First-principles data

r2SCAN+U+rVV10 gives LuCuO2 (#166) an enthalpy of formation of -2.65 eV per atom.
DFT (r2SCAN) predicts that La3NdO6 (#206) has an enthalpy of formation of -3.66 eV per atom.
r2SCAN+D4 gives Ta2Nb3O11Cl2 (#38) an enthalpy of formation of -2.77 eV per atom.
DFT (r2SCAN) predicts that ZrWCo4 (#216) has an enthalpy of formation of 0.00 eV per atom.
r2SCAN+U gives Ti11OsO24 (C222) an enthalpy of formation of -3.09 eV per atom.
r2SCAN+rVV10 gives FeZr4Ru3Te4 (P-43m) an enthalpy of formation of -0.73 eV per atom.
r2SCAN+rVV10 gives Cd14GeTe16 (P-42m) an enthalpy of formation of -0.46 eV per atom.
DFT (r2SCAN) gives ZrGeO3 (#15) an enthalpy of formation of -2.73 eV per atom.
r2SCAN+U predicts that perovskite PrVO3 has an enthalpy of formation of -3.20 eV per atom.
r2SCAN+rVV10 gives RbInTeSe (#46) an enthalpy of formation of -0.99 eV per atom.
DFT (r2SCAN) gives CaMg15Ge16AsN31 (#1) an enthalpy of formation of -0.68 eV per atom.
r2SCAN+U gives bixbyite-type titanium sesquioxide an enthalpy of formation of -3.15 eV per atom. When Ti2O3 (β, R-3c) is measured, the formation enthalpy is -1520.9 kJ/mol (298 K).
r2SCAN+rVV10 predicts that ThTeF2 (#129) has an enthalpy of formation of -3.27 eV per atom.
r2SCAN+rVV10 predicts that CaCuP (#194) has an enthalpy of formation of -1.00 eV per atom.
r2SCANh predicts that Li4Be3V3O12Cl (#218) has an enthalpy of formation of -2.64 eV per atom.
DFT (r2SCAN) gives LiCuAl2S4 (I-4) an enthalpy of formation of -1.22 eV per atom.